Calculated properties

According to HSE06, an O vacancy in the interfacial region between HfO2 and the Ga-terminated GaAs(001) substrate (3.5 Å into the amorphous HfO2 from interface 2, the lower cation-terminated (001) face of GaAs against HfO2, at a site bonded to 2 Hf) (remark: one site in one model; includes a wider rearrangement of the stack; the defect moves or rebonds away from this site; a lower structure may be missing; this method missed its lab check) has a disproportionation energy U_eff for 2 D^q → D^(q+1) + D^(q−1), q = +1 of -0.50 eV.

At the r²SCAN+rVV10 level, hexafluoroacetylacetone (enol) adsorbed on α-cristobalite SiO2(101) with 4.9 F per nm² (coverage 0.61 per nm², intact) shows an E_def,surf of 0.01 eV, a molecular deformation energy on adsorption of 0.01 eV, an interaction energy of adsorbate and substrate frozen in their adsorbed geometries of -0.58 eV and a nonlocal dispersion component of E_ads of -0.34 eV.

At the LAK on r²SCAN geometries level, an O atom (bonded to 3 Zn; 3.68 Å from the defect) at interstitial H (charge +1; as a hydroxyl; nearest metals Zn at 2.3 Å, Zn at 2.4 Å, Ga at 2.5 Å, Zn at 2.8 Å and Zn at 3.0 Å) in amorphous GaZnO_x (Ga/Zn = 1/2) (remark: such values missed their lab check; a learned potential made the glass) shows a ¹⁷O quadrupole coupling constant (C_Q) of 4.65 MHz.

At the optB88-vdW level, Zr(NEtMe)4 adsorbed on bare C54-TiSi2(001) (coverage 0.64 per nm², intact) (remark: not checked against measurements; the thin slab distorts; the surface is metastable, as it has a lower form) shows an adsorption energy, defined as E(adsorbate/surface) − E(surface) − E(free adsorbate) of -3.41 eV.